## clean rutile TiO2(110), C atom (in C3H9Si; bonded to 3 H and Si; C-Si 1.86 Å; one of 2 alike) of the adsorbed product of the step SiMe3(NMe2) → SiMe3* + NMe2*, adsorbate coverage of 0.87 per nm²
HSE06 ΔSCF on r²SCAN+rVV10 geometries results
remark: not checked against measurements; the product may have lower forms
E_B(C 1s) − E_B(C 1s of C bonded to 3 H and one Si in SiMe3(NMe2) gas): -0.16 eV

## clean (110) surface of molybdenum, C atom (bonded to 3 H and N; one of 8 alike) of intact adsorbed Zr(NMe2)4, adsorbate coverage of 0.89 per nm²
RPBE ΔSCF on r²SCAN+rVV10 geometries results
remark: not checked against measurements
C 1s binding energy plus the adsorbate-free surface's work function, minus the 1s binding energy of C bonded to 3 H and N in gas-phase Zr(NMe2)4: -0.90 eV

## α-cristobalite SiO2(101) with 4.9 single silanols per nm², C atom (in C9H17HfN2O3; bonded to 3 H and N; one of 3 alike) of the adsorbed product of the step O-Hf(C5H5)(NMe2)2* + O3 → O-Hf(C5H5)(NMe2)(NMeCH2-OOOH)* (earlier: HfCp(NMe2)3 binds at O-H and loses NMe2 as HNMe2), coverage 0.61 per nm²
r²SCAN ΔSCF on r²SCAN+rVV10 geometries results
remark: not checked against measurements; the product may have lower forms
C 1s binding energy shift vs. C bound to 3 H and N in HfCp(NMe2)3 vapor: 0.51 eV
initial-state term of the carbon 1s core-level shift (CLS), taking carbon bonded to 3 H and N in an isolated (C₅H₅)Hf[N(CH₃)₂]₃ molecule as zero: 0.97 eV
final-state term of ΔE_B(C 1s) relative to C bonded to 3 H and N in gaseous Hf(C5H5)(NMe2)3: -0.46 eV

## hydrogen-passivated Si(100)-2×1 surface with a single H on every dimer atom, C atom (in C4H10Al; bonded to 3 H and C; one of 2 alike) of the adsorbed product of the step Si-H* + AlEt3 → Si-AlEt2* + C2H6, adsorbate coverage of 0.85 per nm²
HSE06 ΔSCF on r²SCAN+rVV10 geometries results
remark: not checked against measurements; the product may have lower forms
C 1s chemical shift ΔE_b against C with 3 H and one C as neighbours in a free triethylaluminium (TEAl) molecule: -0.86 eV

## bare Ru(0001), C atom (in C2H5; bonded to 2 H and C, and to 3 Ru of the surface) of the adsorbed product of the step ZnEt2 → ZnEt* + Et*, coverage 0.99 per nm²
RPBE ΔSCF on r²SCAN+rVV10 geometries results
remark: not checked against measurements; the product may have lower forms
ΔBE (C 1s, adsorbate-free surface WF added) vs. C bonded to 3 H and C in DEZn gas: -1.03 eV

## 4H-SiC, W_Si defect, 4H polytype, charge +2, on the Si site with 4 C at 1.88 to 1.89 Å, atom: C with 3 Si at 1.93 Å and 1 W at 1.96 Å, 2.0 Å from the defect
r²SCAN ΔSCF results
remark: such values missed their lab check
ΔE_B(C 1s) relative to the same site in the perfect lattice: 1.26 eV
C 1s BE shift referenced to the mean over C sites in the pristine host: 1.28 eV
initial-state component of the carbon 1s XPS chemical shift, referenced to the same crystallographic site in the defect-free host: 1.52 eV
screening contribution to the C 1s binding-energy shift with respect to the corresponding site in the pristine crystal: -0.26 eV

## pristine surface of amorphous InGaZnO4, C atom (bonded to 2 H, C and Al, and to Zn of the surface) of intact adsorbed AlEt3, adsorbate coverage of 0.86 per nm²
r²SCAN ΔSCF on r²SCAN+rVV10 geometries results
remark: not checked against measurements; one small patch, and a learned potential made the glass; at best metastable, as a reacted form is lower
C 1s binding energy shift relative to C bonded to 2 H, C and Al in gas-phase triethylaluminum: 0.82 eV
initial-state part of the C 1s shift (relative to C bonded to 2 H, C and Al in gaseous AlEt3): 2.21 eV
final-state (screening) part of the C 1s shift (relative to C bonded to 2 H, C and Al in gaseous AlEt3): -1.39 eV

## bare (100) face of TiN, C atom (bonded to 3 H and Al) of intact adsorbed AlMe2Cl, adsorbate coverage of 0.86 per nm²
RPBE ΔSCF on r²SCAN+rVV10 geometries results
remark: not checked against measurements
C 1s XPS chemical shift vs. gas-phase Al(CH3)2Cl (its C bonded to 3 H and Al), corrected by adding the work function of the surface without the adsorbate: -2.83 eV

## diamond (C), B_i defect, charge +1, atom: C with 4 C at 1.40 to 1.58 Å, 2.2 Å from the defect
HSE06 ΔSCF on r²SCAN geometries results
remark: such values missed their lab check
C 1s core-level binding energy shift from the defect-free crystal: 1.35 eV

## bare GaN(10-10), C atom (in CH3; bonded to 3 H, and to Ga of the surface) of reacted SiMe3Cl (split into C2H6ClSi (on Ga and N) and CH3 (on Ga)), coverage 1.01 per nm²
HSE06 ΔSCF on r²SCAN+rVV10 geometries results
remark: not checked against measurements; other products may be lower
C 1s binding energy shift relative to C bonded to 3 H and one Si in gas-phase SiMe3Cl: -1.73 eV

## bare (110) face of RuAl, C atom (in C2H5S; bonded to 2 H, C and S) of reacted EtSH (split into C2H5S (on Ru) and H (on Ru)), adsorbate coverage of 1.00 per nm²
RPBE ΔSCF on r²SCAN+rVV10 geometries results
remark: not checked against measurements; other products may be lower
core-level C 1s binding-energy shift (relative to C bonded to 2 H, C and S in gaseous EtSH, after adding the adsorbate-free surface's work function): -2.37 eV

## clean NiSi(010) (Pnma setting, b the shortest axis), C atom (bonded to O and Mo; one of 4 alike) of intact adsorbed Mo(CO)6, adsorbate coverage of 0.89 per nm²
r²SCAN ΔSCF on r²SCAN+rVV10 geometries results
remark: not checked against measurements; the thin slab distorts; the surface is metastable, as it has a lower form; at best metastable, as a reacted form is lower; a bond of the surface opens
C 1s core-level shift (work function of the adsorbate-free surface added) with respect to C bound to O and Mo in gaseous molybdenum hexacarbonyl: -2.54 eV
initial-state part of the C 1s shift (relative to C bonded to O and Mo in gaseous hexacarbonylmolybdenum, after adding the adsorbate-free surface's work function): -0.10 eV
final-state (screening) part of the C 1s shift (relative to C bonded to O and Mo in gaseous hexacarbonylmolybdenum, after adding the adsorbate-free surface's work function): -2.44 eV

## clean (110) surface of tungsten, C atom (bonded to H and 2 C, and to 3 W of the surface) of intact adsorbed Ru(EtCp)2, adsorbate coverage of 0.88 per nm²
PBEsol ΔSCF on r²SCAN+rVV10 geometries results
remark: not checked against measurements; partly dissociated, with a bond stretched by over 18%
shift in carbon 1s binding energy from that of carbon bonded to H, 2 C and Ru in gaseous bis(ethylcyclopentadienyl)ruthenium, 1.43, 1.43 and 2.18 Å from its non-hydrogen neighbors, once the adsorbate-free surface's work function is added: -0.23 eV

## bare Ta(110), C atom (in C2H5S; bonded to 3 H and C) of reacted EtSH (split into C2H5S (on Ta) and H (on Ta)), coverage 0.81 per nm²
r²SCAN ΔSCF on r²SCAN+rVV10 geometries results
remark: not checked against measurements; other products may be lower
core-level C 1s binding-energy shift (relative to C bonded to 3 H and C in gaseous EtSH, after adding the adsorbate-free surface's work function): -0.88 eV
initial-state part of the C 1s shift (relative to C bonded to 3 H and C in gaseous EtSH, after adding the adsorbate-free surface's work function): 1.06 eV
final-state (screening) part of the C 1s shift (relative to C bonded to 3 H and C in gaseous EtSH, after adding the adsorbate-free surface's work function): -1.94 eV

## bare Rh(111), C atom (bonded to H and 2 C, and to 2 Rh of the surface) of intact adsorbed Ru(EtCp)2, coverage 1.01 per nm²
RPBE ΔSCF on r²SCAN+rVV10 geometries results
remark: not checked against measurements; partly dissociated, with a bond stretched by over 18%
shift in carbon 1s binding energy from that of carbon bonded to H, 2 C and Ru in gaseous bis(ethylcyclopentadienyl)ruthenium, 1.43, 1.43 and 2.18 Å from its non-hydrogen neighbors, once the adsorbate-free surface's work function is added: -0.37 eV

## β-Si3N4(0001) surface with 6.0 NH2 and 6.0 NH groups per nm², C atom (in C6H16HfN2; bonded to 2 H, N and C; one of 2 alike) of the adsorbed product of the step N-H* + N-Hf(NEtMe)3* → (N)2Hf(NEtMe)2* + HNEtMe (earlier: Hf(NEtMe)4 binds at N-H and loses NEtMe as HNEtMe), adsorbate coverage of 0.67 per nm²
r²SCAN ΔSCF on r²SCAN+rVV10 geometries results
remark: not checked against measurements; the product may have lower forms
E_B(C 1s) − E_B(C 1s of C bonded to 2 H, N and C in gas-phase Hf(NEtMe)4): -1.42 eV
initial-state part of the C 1s shift (relative to C bonded to 2 H, N and C in gaseous Hf(NEtMe)4): -0.55 eV
final-state (screening) part of the C 1s shift (relative to C bonded to 2 H, N and C in gaseous Hf(NEtMe)4): -0.87 eV